Bi₃S₃SbTe₃ (Pm), -0.8% [010] uniaxial strain by HSE06+D3(BJ) → calculated lowest direct band-gap energy E_dir 0.849 eV
4H-CSi, -3.6% biaxial (0001) strain at constant perpendicular cell length by rSCAN → calculated lowest direct band-gap energy E_dir 3.667 eV [expt.: unstrained CSi (3C, F-43m): smallest direct gap = 6.0 eV (298 K)]
KN₃ (P4/mmm) by MS1 → calculated lowest direct band-gap energy E_dir 4.095 eV
hexagonal BaBr₂ (P6̄2m), +1.5% [11̄00] uniaxial strain by GW (G0W0@r²SCAN) → calculated lowest direct band-gap energy E_dir 6.039 eV
MgS₃Zn₂ (I4̄m2), under 2 GPa by HSE06 → calculated lowest direct band-gap energy E_dir 3.801 eV
In2AlNAs2 (I-4m2) by HISS → calculated lowest direct band-gap energy E_dir 0.500 eV, mh* (harmonic average over directions) 0.167 mₑ
Mg₃O₅Zn₂ (Immm), under 4 GPa by PBEsol → calculated lowest direct band-gap energy E_dir 3.096 eV
C₃Ge₅ (I4̄2m) by PBE0 → calculated lowest direct band-gap energy E_dir 1.605 eV
ClF₃Pt₂Te₂ (P1) by rVV10 → calculated lowest direct band-gap energy E_dir 1.266 eV
Ag₂CO₃ (P2₁/m), under 7.5 GPa by LDA → calculated lowest direct band-gap energy E_dir 1.255 eV
BaCaHf₂O₆ (Imm2) by GW (G0W0@PBEsol) → calculated lowest direct band-gap energy E_dir 5.763 eV
spinel CdIn₂O₄, +1% [001] uniaxial strain by PBE0 → calculated lowest direct band-gap energy E_dir 3.307 eV, strain-induced change in total energy 0.415 meV atom⁻¹, uniaxial tensile stress (negative in compression) 0.977 GPa
K3TaTe4 (I-43m) by HSE06 → calculated lowest direct band-gap energy E_dir 1.854 eV
Be₂MgSe₃ (Cc), cell parameters taken from MgBe₂S₃ by HSE06 → calculated lowest direct band-gap energy E_dir 3.536 eV
dolomite (C₂CaMgO₆) by DD-RSH-CAM → calculated lowest direct band-gap energy E_dir 10.68 eV
AlBaGaTe₄ (P4/nbm) by HSE06 → calculated lowest direct band-gap energy E_dir 1.791 eV
CMgN₂ (R3̄m), -0.5% [0001] uniaxial strain by PBEsol → calculated lowest direct band-gap energy E_dir 4.474 eV
Sr3CaN2Br2 (R-3m) by DSH → calculated lowest direct band-gap energy E_dir 2.985 eV
AlCdSbSe (R3m), -3% equibiaxial strain in (0001) by CAM-B3LYP → calculated lowest direct band-gap energy E_dir 3.608 eV, strain-induced change in total energy 19.51 meV atom⁻¹, mean biaxial stress (tension positive) -3.726 GPa
MgCd5S4Se2 (Cm) by HISS → calculated lowest direct band-gap energy E_dir 2.610 eV
AsClO (P4/nmm), cell parameters taken from SbOCl by RS-DDH → calculated lowest direct band-gap energy E_dir 2.559 eV
Al3BN2P2 (P-4m2), +2.4% biaxial strain in the (001) plane, other dimensions held by WC → calculated lowest direct band-gap energy E_dir 0.556 eV
Al₅As₄Sb (Imm2) by r²SCAN+D3(BJ)-ATM → calculated lowest direct band-gap energy E_dir 1.210 eV
O₁₂WY₆ (R3̄), +2.4% [0001] uniaxial strain by HSE06 → calculated lowest direct band-gap energy E_dir 4.799 eV, strain-induced change in total energy 4.876 meV atom⁻¹, uniaxial tensile stress (negative in compression) 4.683 GPa